Calculated properties

Calculations on Si_Ga at the Ga core of the 30° Shockley partial dislocation in cubic GaP (space group F-43m) (Burgers vector 1/6⟨112⟩, line along ⟨110⟩, glide plane (111), core structure: glide set, with its core atoms paired along the line, one defect per 15.4 Å of line) with r²SCAN yield a distance between silicon and its closest atom in the bulk, charge +1 of 2.29 Å and a Löwdin partial charge of Si in the bulk for the +1 charge state of 0.47 e.